Formula & Space group & Case & Theory & Remark & Result \\
\hline
RhCo$_7$ & Fmmm, orthorhombic & - & r2SCAN & - & density of states within about 0.2 eV of the Fermi level 0.773 states/eV per atom; spin polarisation near the Fermi level -69.02 %; largest spin moment on one atom 1.943 μB \\
FeCo$_6$Pt & P4/mmm, tetragonal & - & SCAN & - & density of states within about 0.2 eV of the Fermi level 0.735 states/eV per atom; spin polarisation near the Fermi level -60.24 %; largest spin moment on one atom 2.806 μB \\
2H-Si$_{0.5}$Ge$_{0.5}$ & - & - & PBE & - & energy relative to the I-4m2 structure 17.33 meV/atom \\
PbAl$_2$TiO$_6$ & I-42m, tetragonal & - & PBEsol & - & mean electron effective mass 1.40 m_e \\
TiSiS$_2$ & Pmm2, orthorhombic & - & LDA & - & density of states at the Fermi level 0.185 states/eV per atom; mean Fermi velocity 4.415 10⁵ m/s \\
ZrNbO$_4$ & P-4m2, tetragonal & -0.75% (001) biaxial strain & PET-MAD-S 1.6 (machine-learned potential) & - & energy relative to the unstrained cell 2.182 meV/atom; mean in-plane stress, positive in tension -4.320 GPa \\
orthorhombic silicon(IV) sulfide & - & -1.5% uniaxial strain parallel to [010] & PBE+D3(BJ) & - & hole mass (harmonic mean over directions) 1.512 m_e; energy relative to the unstrained cell 0.109 meV/atom; uniaxial stress, positive in tension -0.085 GPa \\
In8SeSTe6 & Cmm2 & +3% [001] uniaxial strain & PBE0 & - & calculated smallest direct gap 1.221 eV \\
WSSe & P-6m2, hexagonal & - & rVV10 & doubtful: it includes the strain energy of another functional's geometry & formation energy -0.6 eV/atom \\
Ag$_6$GaSb & Pmm2, orthorhombic & - & LDA & - & density of states within about 0.2 eV of the Fermi level 0.261 states/eV per atom \\
Ni$_6$SiTe$_2$ & I4mm, tetragonal & - & PET-OMat-S (machine-learned potential) & - & lowest optical phonon at the zone centre (negative if imaginary) 74.66 cm⁻¹ \\
Mo10Ge3Si3 & Fmm2 & -1.6% uniaxial strain along [100] & PBE & - & volume 15 Å³/atom \\